First-principles data

Q: What does r2SCAN meta-GGA give for Al₃Cu₂La [P6/mmm, No. 191]?
A: The mean density of states in a window of roughly ±0.2 eV centred on E_F is 0.277 states/eV per atom, the direction-averaged Drude plasma frequency is 4.435 eV, the Drude plasma frequency for light polarized in the basal plane is 4.558 eV, the unscreened plasma frequency along c is 4.178 eV, the orientationally averaged ρλ figure of merit is 17.61 10⁻¹⁶ Ω m² and the product of resistivity and electron mean free path in the ab plane is 16.33 10⁻¹⁶ Ω m².

Q: What does r2SCAN meta-GGA give for Al₃Cu₂Ru [P4/mmm, No. 123]?
A: The mean density of states in a window of roughly ±0.2 eV centred on E_F is 0.177 states/eV per atom, the direction-averaged Drude plasma frequency is 5.593 eV, the Drude plasma frequency for light polarized in the basal plane is 6.120 eV, the unscreened plasma frequency along c is 4.352 eV, the orientationally averaged ρλ figure of merit is 15.59 10⁻¹⁶ Ω m² and the product of resistivity and electron mean free path in the ab plane is 13.39 10⁻¹⁶ Ω m².